DFT-PBEsol run on MnGaSe2I [P2/m] (remark: not the ground state) finished: electronic DOS in a window of about ±0.2 eV centered on the Fermi energy = 0.315 states/eV per atom, DOS spin polarization near E_F = 11.03 %, max. atomic spin moment m_s = 3.949 μB
DFT-PBE run on C15 MgZn2, geometry optimized from trigonal R32 finished: crystal density = 5.135 g/cc, average nearest-neighbor distance = 2.758 Å, a-axis length = 7.375 Å, min. NN distance for Zn = 2.607 Å [experiment: MgZn2 (η', distorted Ni2In (B8_2) type, P21/m): density = 4.34 g/cm³ (density from lattice constants, precipitate in Al-Zn-Mg alloy, electron diffraction)]